First-principles data

The (11-20) surface of TiMo2RuN4 (P-3m1) (7.1 Å film) was studied in HSE06 (remark: doubtful: it includes the strain energy of another functional's geometry), where its surface energy per unit area equals 2.3 J/m².
The (010) surface of La2AlSi (Amm2) (4.5 Å film) was studied in PET-OMAD-S (machine-learned potential), where its surface energy per unit area equals 0.9 J/m².